(110) monoclinic ordered Zr0.5Ti0.5O2 surface [C2/m], 7.4 Å film by PBEsol -> ionization energy 7.14 eV
galena (PbS) [Fm-3m], (001) surface, 18.0 Å film by PBEsol -> ionization energy 4.40 eV; vs observed: PbS (Fm-3m): ionisation energy 5 eV (photoemission threshold)
monoclinic zirconium tin sulfide (ZrSnS4) [P2/m], freestanding sheet, 1 layer by LDA -> ionization energy 6.65 eV
(11-20) rhombohedral ZnSiN2 surface [R3m], 4.6 Å film by LDA -> ionization energy 5.72 eV